DFT results

According to r²SCAN+D3(BJ), WSnS4 (space group P-6m2) has a mass per unit volume of 5.936 g cm⁻³, an average nearest-neighbor distance ⟨dNN⟩ of 2.494 angstrom, a unit-cell edge length a of 3.366 angstrom, a unit-cell edge length c of 12.28 angstrom and an average distance from the Sn site to its 6 nearest neighbors of 2.535 angstrom.

According to DFT-r2SCAN, orthorhombic intermetallic TiRu2PtAl2 (space group Cmmm) has a mass per unit volume of 9.924 g cm⁻³, an average nearest-neighbor distance ⟨dNN⟩ of 2.592 angstrom, a unit-cell edge length a of 4.282 angstrom, a length of lattice vector b of 12.52 angstrom, a unit-cell edge length c of 3.116 angstrom and an average distance from the Pt site to its 8 nearest neighbors of 2.648 angstrom.

At the DFT-r2SCAN level, tetragonal intermetallic Mg3Ti2Ru (space group P4/mmm) shows a mass per unit volume of 4.040 g cm⁻³, an average nearest-neighbor distance ⟨dNN⟩ of 2.846 angstrom, a unit-cell edge length a of 3.103 angstrom, a unit-cell edge length c of 11.51 angstrom and an average distance from the Ti site to its 13 nearest neighbors of 2.925 angstrom.

According to DFT-r2SCAN, tetragonal AgCu2AlO4 (silver copper aluminum oxide) (space group I-42m) has a mass per unit volume of 6.030 g cm⁻³, an average nearest-neighbor distance ⟨dNN⟩ of 1.907 angstrom, a unit-cell edge length a of 5.129 angstrom, a unit-cell edge length c of 6.825 angstrom and an average distance from the Cu site to its 4 nearest neighbors of 1.963 angstrom.

At the DFT-r2SCAN level, monoclinic Al5N3As2 (space group Cm) shows a mass per unit volume of 3.776 g cm⁻³, an average nearest-neighbor distance ⟨dNN⟩ of 2.014 angstrom, a unit-cell edge length a of 11.29 angstrom, a length of lattice vector b of 3.451 angstrom, a unit-cell edge length c of 8.557 angstrom and a conventional unit-cell parameter β of 120.4 deg.

According to DFT-r2SCAN, CaSe (space group P63/mmc) has a mass per unit volume of 3.735 g cm⁻³, an average nearest-neighbor distance ⟨dNN⟩ of 2.982 angstrom, a unit-cell edge length a of 4.130 angstrom, a unit-cell edge length c of 7.165 angstrom and an average distance from the Ca site to its 6 nearest neighbors of 2.982 angstrom. In experiments on CaSe (Fm-3m), the density is 3.82 g/cm³.

At the DFT-PBEsol level, orthorhombic HgAs2 (mercury arsenide) (space group Fmmm) shows a mass per unit volume of 8.790 g cm⁻³, an average nearest-neighbor distance ⟨dNN⟩ of 2.704 angstrom, a unit-cell edge length a of 3.387 angstrom, a length of lattice vector b of 5.155 angstrom, a unit-cell edge length c of 15.17 angstrom and an average distance from the As site to the atoms in its nearest-neighbour shell of 2.514 angstrom.

At the DFT-r2SCAN level, tetragonal intermetallic Hf2ZrAg (space group P4/mmm) shows a mass per unit volume of 10.95 g cm⁻³, an average nearest-neighbor distance ⟨dNN⟩ of 3.030 angstrom, a unit-cell edge length a of 3.189 angstrom, a unit-cell edge length c of 8.291 angstrom and an average distance from the Zr site to its 8 nearest neighbors of 3.132 angstrom.